DFT results

At the DD-r2SCAN level, a vacancy of Si next to interstitial H in 3C-SiC in F-43m (in its lowest form at each charge) (remark: the spin is unsure; not checked against measurements) shows an algebraically smallest eigenvalue of P_ij, the elastic dipole tensor, in the 0 charge state (positive if the crystal expands) of 4.4 eV, an intermediate principal elastic dipole component, charge 0 (sign convention: positive = expansive) of 6.1 eV and a highest principal component of the elastic dipole tensor, P_max (charge state 0, positive for expansion of the host) of 7.0 eV. According to DFT-r2SCAN, a C–Sc defect pair (C_O–Sc_Zr) in monoclinic zirconium dioxide (most stable geometry for each charge state) (remark: the pair may not be bound; not checked against measurements) has a P_min (q = -3, E_F at VBM), lowest principal value of the elastic dipole tensor P_ij (P > 0 for expansion) of 5.7 eV, an intermediate principal value of the elastic dipole tensor (positive = expansive) for charge state -3, Fermi level at the VBM of 8.2 eV and a maximum eigenvalue of the elastic dipole tensor P_ij for q = -3 and E_F = E_VBM (positive = expansive) of 20.7 eV. At the DD-r2SCAN level, a C–Mg defect pair (C_N–Mg_B) in cubic boron nitride (most stable geometry for each charge state) (remark: not checked against measurements) shows a P_min (q = -1, E_F at VBM), lowest principal value of the elastic dipole tensor P_ij (P > 0 for expansion) of 24.7 eV, an intermediate principal value of the elastic dipole tensor (positive = expansive) for charge state -1, Fermi level at the VBM of 32.5 eV and a maximum eigenvalue of the elastic dipole tensor P_ij for q = -1 and E_F = E_VBM (positive = expansive) of 32.5 eV. According to DD-r2SCAN, an Au–C defect pair (Au_Si–C_Si) in diamond cubic silicon (most stable geometry for each charge state) has a P_min (q = +1, E_F at VBM), lowest principal value of the elastic dipole tensor P_ij (P > 0 for expansion) of -20.3 eV, an intermediate principal value of the elastic dipole tensor (positive = expansive) for charge state +1, Fermi level at the VBM of -20.3 eV and a maximum eigenvalue of the elastic dipole tensor P_ij for q = +1 and E_F = E_VBM (positive = expansive) of 0.4 eV. At the DD-r2SCAN level, a P–Ga defect pair (P_N–Ga_i) in wurtzite gallium nitride (most stable geometry for each charge state) (remark: not checked against measurements) shows a P_min (q = +3, E_F at VBM), lowest principal value of the elastic dipole tensor P_ij (P > 0 for expansion) of 30.8 eV, an intermediate principal value of the elastic dipole tensor (positive = expansive) for charge state +3, Fermi level at the VBM of 39.0 eV and a maximum eigenvalue of the elastic dipole tensor P_ij for q = +3 and E_F = E_VBM (positive = expansive) of 40.0 eV. At the DFT-r2SCAN level, Lu on Hf's site next to Sc on Hf's site in monoclinic HfO2 in P21/c (in its lowest form at each charge) (remark: not checked against measurements) shows an algebraically smallest eigenvalue of P_ij, the elastic dipole tensor, in the 0 charge state (positive if the crystal expands) of 5.2 eV, an intermediate principal elastic dipole component, charge 0 (sign convention: positive = expansive) of 9.6 eV and a highest principal component of the elastic dipole tensor, P_max (charge state 0, positive for expansion of the host) of 15.3 eV. According to DFT-r2SCAN, Tc incorporated on the Ge sublattice (Tc_Ge) in rutile germania (most stable geometry for each charge state) (remark: the supercell may bias an open shell's anisotropy; not checked against measurements) has a P_min (q = +1, E_F at VBM), lowest principal value of the elastic dipole tensor P_ij (P > 0 for expansion) of 5.0 eV, an intermediate principal value of the elastic dipole tensor (positive = expansive) for charge state +1, Fermi level at the VBM of 7.6 eV and a maximum eigenvalue of the elastic dipole tensor P_ij for q = +1 and E_F = E_VBM (positive = expansive) of 11.6 eV. According to DFT-HSE06, a S–O defect pair (S_O–O_i) in α-quartz silica in P3_221 (most stable geometry for each charge state) (remark: the supercell may bias an open shell's anisotropy; not checked against measurements) has a P_min (q = +1, E_F at VBM), lowest principal value of the elastic dipole tensor P_ij (P > 0 for expansion) of 2.2 eV, an intermediate principal value of the elastic dipole tensor (positive = expansive) for charge state +1, Fermi level at the VBM of 6.3 eV and a maximum eigenvalue of the elastic dipole tensor P_ij for q = +1 and E_F = E_VBM (positive = expansive) of 12.9 eV. At the DD-r2SCAN level, a Zn–Zn defect pair (Zn_Ga–Zn_Ga) in beta-gallium(III) oxide (most stable geometry for each charge state) (remark: the pair may not be bound; not checked against measurements) shows a P_min (q = -2, E_F at VBM), lowest principal value of the elastic dipole tensor P_ij (P > 0 for expansion) of 6.7 eV, an intermediate principal value of the elastic dipole tensor (positive = expansive) for charge state -2, Fermi level at the VBM of 7.8 eV and a maximum eigenvalue of the elastic dipole tensor P_ij for q = -2 and E_F = E_VBM (positive = expansive) of 8.1 eV. At the RPBE level, Pd incorporated on the Zr sublattice (Pd_Zr) in rock-salt zirconium nitride in Fm-3m (remark: not checked against measurements) shows a lowest principal elastic dipole moment (positive sign: defect expands the lattice) of 3.2 eV, a middle principal value of the elastic dipole tensor P_ij (positive = expands the crystal) of 4.0 eV and a P_1 (elastic dipole principal values ordered P_1 ≥ P_2 ≥ P_3, positive for dilatation of the crystal) of 6.4 eV. At the DD-r2SCAN level, a S–Si defect pair (S_N–Si_Al) in wurtzite aluminum nitride in P6_3mc (most stable geometry for each charge state) (remark: the pair may not be bound; not checked against measurements) shows a P_min (q = +2, E_F at VBM), lowest principal value of the elastic dipole tensor P_ij (P > 0 for expansion) of 5.9 eV, an intermediate principal value of the elastic dipole tensor (positive = expansive) for charge state +2, Fermi level at the VBM of 8.0 eV and a maximum eigenvalue of the elastic dipole tensor P_ij for q = +2 and E_F = E_VBM (positive = expansive) of 23.7 eV. At the DFT-PBEsol level, interstitial S in HfSiO4 in I41/amd (in the lowest form on its migration path) (remark: not checked against measurements) shows a P_min (q = +2, E_F at VBM), lowest principal value of the elastic dipole tensor P_ij (P > 0 for expansion) of 3.6 eV, an intermediate principal value of the elastic dipole tensor (positive = expansive) for charge state +2, Fermi level at the VBM of 16.7 eV and a maximum eigenvalue of the elastic dipole tensor P_ij for q = +2 and E_F = E_VBM (positive = expansive) of 29.2 eV.